Calculated properties

| Compound | Symmetry | System | Theory | E_surf [J/m²] |
|---|---|---|---|---|
| (1 1 0)-oriented alpha-nickel molybdate surface | C2/m | outermost layer 2 O, subsurface NiO | r2SCAN+U | 0.54 |
| (1 0 0)-oriented HgAg2SiTe2Se2 surface | C2 | outermost layer Ag, subsurface Te | r2SCAN+rVV10 | 0.34 |
| (1 0 0)-oriented C15 erbium dialuminide surface | - | outermost layer half a plane of Er, subsurface 2 Al | r2SCAN | 1.54 |
| (01-12)-oriented rhodium trifluoride surface | R-3c | outermost layer half a plane of F, subsurface F and Rh | r2SCAN | 1.05 |
| (0 0 1)-oriented AgOF surface | P-1 | outermost layer half a plane of O, subsurface half a plane of O and Ag | r2SCAN | 0.09 |
| (0 1 0)-oriented ordered TiGe1.5Si0.5 surface | Pmma | outermost layer half a plane of TiGeSi, subsurface TiGe2 | r2SCAN | 1.76 |
| (0 1 0)-oriented Cd3TeSe2 surface | Fdd2 | outermost layer Se, subsurface Cd2Te | r2SCAN+rVV10 | 0.41 |
| (1 1 0)-oriented antiperovskite InSc3C surface | - | outermost layer half a plane of Sc, subsurface ScInC | r2SCAN | 1.88 |
| Cu2O | I41/amd | (101) surface, ending in Cu over Cu and O | r2SCAN | 0.65 |
| (1 0 0)-oriented CuLa3N3 surface | P4/mmm | outermost layer half a plane of La2N, subsurface LaCuN2 | r2SCAN | 1.09 |
| (0 1 0)-oriented C8H12MnN10O2 surface | Cc | outermost layer H, subsurface H, H, H, 2 C, NH, N (out of ON2), C, C, H, N, ON (out of ON2), N, Mn and H | r2SCAN+rVV10 | 0.39 |
| CaTi2O4 | Cmcm | (130) surface, ending in CaO over 2 O | r2SCAN+U | 1.09 |
| Hg4Te3Se | Pmn21 | (010) surface, ending in Hg over HgTeSe | r2SCAN+rVV10 | 0.23 |
| SrNb2O6 | P21/c | (10-1) surface, ending in O (out of Nb2O) over O, O, O, 2 Nb (out of Nb2O) and O | r2SCAN | 1.04 |
| (0 0 1)-oriented Ga8Rh3Y3 surface | Immm | outermost layer YGa2, subsurface 2 Ga | r2SCAN | 1.23 |
| (0 1 0)-oriented mullite-type Ga2Fe2Bi2O9 surface | - | outermost layer Bi, subsurface 2 O and Ga | r2SCAN+U | 0.78 |
| (1 1 0)-oriented Au4CaSi2 surface | Cmmm | outermost layer half a plane of Ca, subsurface Au | r2SCAN | 0.98 |
| (0 0 1)-oriented C12H8Cl2CoN4S2 surface | P-1 | outermost layer Cl, subsurface Cl, H and C | r2SCAN+rVV10 | 0.13 |
| (1 0 0)-oriented Al2BiS4 surface | P4/nnc | outermost layer 2 S, subsurface BiAl2 | r2SCAN | 0.29 |
| (1 0 1)-oriented chalcopyrite ZnGeSb2 surface | I-42d | outermost layer half a plane of Sb, subsurface Zn, Sb and Ge | r2SCAN+rVV10 | 0.77 |
| Ba2MgO3 | C2/c | (010) surface, ending in 2 Ba over 2 O | r2SCAN | 0.62 |
| (1 1 0)-oriented NbRuO4 surface | I41md | outermost layer 2 O, subsurface RuNb | r2SCAN | 1.38 |
| (10-10)-oriented GaCuZr surface | P63/mmc | outermost layer CuGa, subsurface 2 Zr | r2SCAN | 2.11 |
| (0 0 1)-oriented SnPtS4 surface | P2/m | outermost layer S, subsurface S and PtSn | r2SCAN+rVV10 | 0.17 |
| (1 0 1)-oriented CuBaSeF surface | P4/nmm | outermost layer Se, subsurface CuF | r2SCAN | 0.47 |
| (0 0 1)-oriented Sc2BC2 surface | I4/mmm | outermost layer Sc, subsurface C | r2SCAN | 1.97 |
| LaY5Sb6 | C2/m | (010) surface, ending in Y2Sb2 over LaYSb2 | r2SCAN+rVV10 | 1.31 |
| (1 0 0)-oriented PtNi2 surface | C2/m | outermost layer half a plane of Ni, subsurface NiPt | r2SCAN | 2.26 |
| Sr2BiGaO6 | I4/m | (110) surface, ending in half a plane of Sr2O2 over O | r2SCAN | 1.28 |
| (21-30)-oriented zirconium triiodide surface | P63/mcm | outermost layer 0.5 I (out of ZrI), subsurface half a plane of I, half a plane of I, ZrI0.5 (out of ZrI) and I | r2SCAN+rVV10 | 0.13 |
| Ba2Cd(BO3)2 | C2/m | (20-1) surface, ending in O over B | r2SCAN | 0.90 |
| (1 0 0)-oriented Th3P4-type hafnium(IV) nitride surface | - | outermost layer half a plane of Hf, subsurface 2 N | r2SCAN | 2.26 |